Crystal  Symmetry  System  measured  Method  Formation energy per atom [eV atom⁻¹]
Ca3Bi2O8  No. 88  -  -  DFT-r2SCAN  -2.07
La2Pd5GaO2  No. 139  -  -  DFT-r2SCAN  -1.52
Ca2AlSbO6  No. 14  -  -  DFT-r2SCAN  -2.80
HfTeO5  No. 15  -  -  DFT-r2SCAN  -2.19
Ti2O3  No. 9  -  Ti2O3 (β, R-3c): formation enthalpy -1520.9 kJ/mol (298 K)  r2SCAN+U  -3.14
Y5Ni4AuSnSb4  I-4  -  -  DFT-r2SCAN  -0.94
Dy2IrAg  No. 225  -  -  DFT-r2SCAN  -0.68
ScZr4Si3  I4/mcm  -  -  DFT-r2SCAN  -0.81
CdSnTe2  No. 122  -  -  r2SCAN+rVV10  -0.20
K5MnZrNbO5F6  P-421m  -  -  r2SCAN+U+rVV10  -3.06
Cs2Ge2Te5  No. 198  -  -  r2SCAN+rVV10  -0.54
Na3SrFe2(PO4)3  No. 167  -  -  r2SCAN+U  -2.47
HgBe4Te5  No. 119  -  -  r2SCAN+rVV10  -0.37
orthorhombic MgSiN2  No. 33  -  -  DFT-r2SCAN  -1.37
Zr3SiC2  No. 194  treated as non-magnetic  -  DFT-r2SCAN  -0.92
WSiP3  P-3m1  -  -  r2SCAN+D4  -0.33
Mg8Ti4C2O9N  No. 164  -  -  DFT-r2SCAN  -2.57
GaAl3As4  Pmn21  -  -  DFT-HSE06  -0.56
CdV4O9  No. 85  -  -  r2SCAN+U  -2.31
Sc2BiTe  P-6m2  -  -  r2SCAN+rVV10  -1.13
CsRb5BaSi8O20  No. 7  -  -  DFT-r2SCAN  -2.79
BaMg(O2)2  No. 123  -  -  rev-vdW-DF2  -1.74
Sc5O6  No. 12  -  -  DFT-r2SCAN  -3.42
Mg2InSbTe2  No. 156  -  -  r2SCAN+rVV10  -0.71